{"compound": "half-Heusler InLiSn", "space_group": "F4̄3m, cubic", "system": "point defect Ge_In, site fraction 1/8", "method": "GGA-PBE", "mean density of states in a window of roughly ±0.4 eV centred on EF [states/eV per atom]": 0.191}
{"compound": "CdI2-type NiO₂", "system": "two-dimensional crystal, N = 4 layers", "method": "PBE+D3(BJ)", "mean nearest-neighbor separation [Å]": 1.880, "out-of-plane distance between the outermost atoms [Å]": 15.24, "avg. interlayer spacing [Å]": 4.449}
{"compound": "FeMoSi₂", "space_group": "P2₁, monoclinic", "method": "MACE-MPA-0 (machine-learned potential)", "Hill-averaged shear modulus GH [GPa]": 89.35, "VRH-averaged elastic modulus E [GPa]": 228.4}
{"compound": "BaCaO₄Ti", "space_group": "I4mm, tetragonal", "method": "GGA-PBEsol", "calculated band gap [eV]": 1.7}
{"compound": "AsS₂Sb₂(110) slab", "space_group": "C2/m, monoclinic", "system": "thickness t = 7.3 Å", "method": "GGA-PBEsol", "ionization energy [eV]": 5.2}
{"compound": "BiSbSe2Te", "space_group": "R-3m", "method": "PBE+D3(BJ)", "mean atomic volume [Å³/atom]": 29}
{"compound": "Ba₂CdO₆Sr₃", "space_group": "Pmm2, orthorhombic", "method": "PBE+D3", "mean atomic volume [Å³/atom]": 18}
{"compound": "OSSn₂", "system": "two-dimensional crystal", "method": "GGA-PBEsol", "lattice constant a [Å]": 3.600, "b-axis lattice constant [Å]": 4.395, "mean nearest-neighbor separation [Å]": 2.256, "out-of-plane distance between the outermost atoms [Å]": 2.766, "mean nearest-neighbour (NN) distance of oxygen for a coordination number of 3 [Å]": 2.167, "mean nearest-neighbour (NN) distance of sulfur for a coordination number of 3 [Å]": 2.595}
{"compound": "AsGa(110) slab", "system": "thickness t = 4.1 Å", "method": "HSE06@PBE", "calculated Eg^dir [eV]": 2.399, "experiment": "bulk AsGa (zincblende, F-43m): band gap = 1.42 eV (298 K)"}
{"compound": "ordered K₀.₄Na₀.₆Cl(100) slab", "space_group": "I4/mmm, tetragonal", "system": "thickness t = 4.2 Å", "method": "r²SCAN", "ionization energy [eV]": 6.5}
{"compound": "CoFe₃Ni₂Sn₆", "space_group": "Cmmm, orthorhombic", "method": "GGA-PBE", "enthalpy of formation [eV/atom]": -0.1}
{"compound": "O₄TaY(010) slab", "space_group": "P2₁/c, monoclinic", "system": "thickness t = 9.9 Å", "method": "MACE-MPA-0 (machine-learned potential)", "surface energy per unit area [J/m²]": 0.9}
{"compound": "CsKSe(110) slab", "space_group": "F4̄3m, cubic", "system": "thickness t = 5.7 Å", "method": "revTPSS", "E_vac − E_CBM [eV]": 1.1}
{"compound": "SnGeO4", "space_group": "Cmmm", "system": "(010) surface, 6.6 Å film", "method": "GGA-PBEsol", "E_vac − E_CBM [eV]": 6.4}
{"compound": "KIn4", "space_group": "I4/mmm", "system": "(100) surface, 9.9 Å film", "method": "r2SCAN+D3(BJ)", "remark": "doubtful: it includes the strain energy of another functional's geometry", "surface energy per unit area [J/m²]": 0.6}
{"compound": "Sn4CuAu3", "space_group": "P-3m1", "method": "PET-MAD-S 1.6 (machine-learned potential)", "remark": "doubtful: the cell and its end members may not have kept one structure", "formation energy referenced to the P63/mmc phases of SnCu and SnAu [meV per atom]": -11.37}
{"compound": "N₄NbZr₃", "space_group": "Cmmm, orthorhombic", "method": "r2SCAN+rVV10", "mean density of states in a window of roughly ±0.4 eV centred on EF [states/eV per atom]": 0.350}
{"compound": "CO₂V₂", "system": "point defect Fe_V in a sheet, site fraction 1/8", "method": "GGA-PBEsol", "remark": "doubtful", "vacuum work function [eV]": 5.7}
{"compound": "MoSSe", "system": "two-dimensional crystal", "method": "PET-OMAD-S (machine-learned potential)", "remark": "doubtful: the cell and its end members may not have kept one structure", "mixing enthalpy ΔH_mix with respect to MoSe₂ and MoS₂ in the same 2D structure [meV per atom]": -3.294}
{"compound": "ordered Li₂S₀.₅Se₀.₅(112̄0) slab", "space_group": "R3̄m, rhombohedral", "system": "thickness t = 4.2 Å", "method": "PBE+D4", "surface energy per unit area [J/m²]": 0.6}
{"compound": "InSbSeTe₂", "space_group": "Imm2, orthorhombic", "method": "GGA-PBEsol", "mean atomic volume [Å³/atom]": 28}
{"compound": "Ge2Sc2Te5", "space_group": "P-3m1", "system": "neutral Te vacancy (next to 6 Ge), 36-atom cell", "method": "rev-vdW-DF2", "average nearest-neighbor outward relaxation at the defect site [Å]": -0.154, "largest displacement magnitude among host-lattice atoms [Å]": 0.155}
{"compound": "As₂Se₃", "space_group": "C2/m, monoclinic", "system": "point defect V_Se× (site 1 of 3), As-rich case, periodic cell with 30 atoms", "method": "LDA", "remark": "doubtful: it includes the strain energy of another functional's geometry", "energy of formation [eV]": 1.4}
{"compound": "ordered Ta₀.₅Nb₀.₅N", "space_group": "Pmc2₁, orthorhombic", "method": "GGA-PBE", "mean atomic volume [Å³/atom]": 13}